First-principles data

Formula & Space group & Functional & Result \\
\hline
Ca$_{3}$CuIn$_{3}$Ge$_{2}$ & P$\bar{6}$2m & r²SCAN & 4s orbital population per Ge atom (occupied states) 1.5; E$_{F}$-referenced center of mass of the occupied Ge 4s partial DOS -8.33 eV; 4p orbital population per Ge atom (occupied states) 3.6; E$_{F}$-referenced center of mass of the occupied Ge 4p partial DOS -2.20 eV \\
C12H14I2N2Zn & C2/c & r2SCAN+rVV10 & 2p orbital population per N atom (occupied states) 4.1; centre of gravity of the occupied N 2p states with respect to the top of the valence band -6.22 eV; 1s orbital population per H atom (occupied states) 0.6; centre of gravity of the occupied H 1s states with respect to the top of the valence band -5.84 eV; 3d orbital population per Zn atom (occupied states) 10; centre of gravity of the occupied Zn 3d states with respect to the top of the valence band -5.74 eV \\
TiNiAuZn & F$\bar{4}$3m & r²SCAN & 3d orbital population per Zn atom (occupied states) 10; E$_{F}$-referenced center of mass of the occupied Zn 3d partial DOS -7.58 eV \\
Cs$_{4}$CrS$_{4}$ & P4$_{2}$/nmc & r2SCAN+rVV10 & 5p orbital population per Cs atom (occupied states) 6.0; centre of gravity of the occupied Cs 5p states with respect to the top of the valence band -8.68 eV; 3d orbital population per Cr atom (occupied states) 4.8; centre of gravity of the occupied Cr 3d states with respect to the top of the valence band -2.43 eV; 3p orbital population per S atom (occupied states) 5.0; centre of gravity of the occupied S 3p states with respect to the top of the valence band -1.96 eV \\
YbMgNiH$_{4}$ & P2$_{1}$3 & r²SCAN & 5d orbital population per Yb atom (occupied states) 1.8; centre of gravity of the occupied Yb 5d states with respect to the top of the valence band -4.81 eV; 4f orbital population per Yb atom (occupied states) 13.9; centre of gravity of the occupied Yb 4f states with respect to the top of the valence band -0.09 eV; 3d orbital population per Ni atom (occupied states) 9.1; centre of gravity of the occupied Ni 3d states with respect to the top of the valence band -2.70 eV \\
C$_{3}$H$_{4}$N$_{4}$O$_{2}$ & P2$_{1}$/c & r2SCAN+rVV10 & 2p orbital population per C atom (occupied states) 2.4; centre of gravity of the occupied C 2p states with respect to the top of the valence band -5.06 eV; 1s orbital population per H atom (occupied states) 0.5; centre of gravity of the occupied H 1s states with respect to the top of the valence band -5.91 eV; 2p orbital population per O atom (occupied states) 4.7; centre of gravity of the occupied O 2p states with respect to the top of the valence band -3.08 eV \\
La$_{5}$RuGa$_{2}$ & Pbam & r²SCAN & 5d orbital population per La atom (occupied states) 2.1; E$_{F}$-referenced center of mass of the occupied La 5d partial DOS -1.45 eV; 4f orbital population per La atom (occupied states) 0.2; E$_{F}$-referenced center of mass of the occupied La 4f partial DOS -1.24 eV; 4d orbital population per Ru atom (occupied states) 7.4; E$_{F}$-referenced center of mass of the occupied Ru 4d partial DOS -2.15 eV \\
NbMo$_{3}$Ga$_{2}$C$_{2}$ & P3m1 & r²SCAN & 4d orbital population per Nb atom (occupied states) 4.1; E$_{F}$-referenced center of mass of the occupied Nb 4d partial DOS -3.51 eV; 4d orbital population per Mo atom (occupied states) 5.1; E$_{F}$-referenced center of mass of the occupied Mo 4d partial DOS -3.53 eV; 4s orbital population per Ga atom (occupied states) 1.1; E$_{F}$-referenced center of mass of the occupied Ga 4s partial DOS -6.83 eV \\